the gas-phase reaction CH2CCHCCH → CHCCHCCH + H was studied in optB88-vdW//PBE0-D3(BJ) (remark: not checked against measurements), where its ΔH$_{rxn}$ at 298 K equals 350.8 kJ/mol.